clean Mo(110), surface Mo atom (bonded to 10 Mo, and to Cl of the adsorbate; level with the adsorbate-free surface's top heavy atom; one of 4 alike) beside reacted HfCp2Cl2 (split into C10H9ClHf (on Mo), H (on Mo) and Cl (on Mo)), coverage 0.89 per nm² by r2SCAN ΔSCF on r2SCAN+rVV10 geometries (remark: its lab check passed, but had no case like this; other products may be lower) → core-level Mo 3d5/2 binding energy (from the Fermi level, calibrated to one measured line) 227.71 eV, core-level Mo 3d5/2 binding-energy shift (relative to the substrate's own line) -0.19 eV, initial-state part of the Mo 3d5/2 shift (relative to the substrate's own line) -0.04 eV, final-state (screening) part of the Mo 3d5/2 shift (relative to the substrate's own line) -0.15 eV